Simulation summary

When Bi2Te3 (bismuth telluride) (space group R-3m) (+0.75% equibiaxial strain in (0001)) is calculated with PBE+D3(BJ) (remark: doubtful: the gap is so narrow that the bands may be inverted), the average electron effective mass is 0.08 mₑ. In the lab, unstrained Bi2Te3 (tetradymite, R-3m) shows an electron mass of 0.58 m_e (density-of-states).

When ordered AlAs0.5Sb0.5 (space group P-4m2) is calculated with PBE+D4, the volume is 25.9 Å3/atom.